[PET-MAD-S 1.6 (machine-learned potential)] Tl3GeF7 in P4/mbm: cell volume per atom = 17.1 Å³ per atom
[EAM (force field)] FePtPd2Ni2 in C2: cell volume per atom = 12.9 Å³ per atom
[DFT (r2SCAN)] Cd2Zn4S3Se3 in Cm: cell volume per atom = 23.0 Å³ per atom
[PET-OMat-S+D3(BJ) (machine-learned potential)] Se2S in C2: cell volume per atom = 24.4 Å³ per atom